Computed values

Crystal; Symmetry; Functional; Tellurium 5s occupation number per atom; Centre of gravity of the occupied Te 5s states with respect to the top of the valence band [eV]; Tellurium 5p occupation number per atom; Centre of gravity of the occupied Te 5p states with respect to the top of the valence band [eV]
Cs3Y2NpTe6; #12; r2SCAN+rVV10; 1.7; -10.54; 4.8; -2.01